| Compound | Symmetry | Case | Method | Result |
|---|---|---|---|---|
| ScInGa2O6 | R3 | - | GW (G₀W₀@PBE) | calculated direct gap E_g,dir 4.484 eV |
| Ge₂SbInTe₅ | P3m1, #156 | (0001) biaxial strain, ε_∥ = +2.4%, ε_⊥ = 0 | rVV10 | near-Fermi-level density of states (DOS, window half-width ≈ 0.4 eV) 0.288 states/eV per atom; strain energy E_s 9.953 meV/atom; average of the two in-plane principal stresses (tension taken as positive) 2.038 GPa |
| palladium nickel silicide (PdNiSi) | P3m1, #156 | under uniaxial strain of +1% in the [1-100] direction | LDA (VWN) | near-Fermi-level density of states (DOS, window half-width ≈ 0.2 eV) 0.500 states/eV per atom |
| PbRbI₂Br | Pmmm, #47 | at 2 GPa | DFT-LDA | atomic volume 37.2 Å3/atom |